Computed values

| compound | space group | functional | remark | ΔE_mix vs. Fm-3m PtIn2 and Fm-3m PtMg2 [meV per atom] |
|---|---|---|---|---|
| PtMgIn | F-43m, no. 216 | MS-PBEl | doubtful | -54.99 |